(101) surface of α-cristobalite SiO₂ with 4.9 Q³ silanols/nm², band of the symmetric N-C stretch of CH2 bonded to C and N (mixed with the rock of CH3 bonded to C; C-C stretch of CH3 bonded to C; one mode per cell) at the reacting site after the step O-H* + Hf(NEt2)4 → O-Hf(NEt2)3* + HNEt2, cell area 1.6 nm² by rev-vdW-DF2 (remark: the product may have lower forms) => bond length averaged over the stretching bonds 1.483 angstrom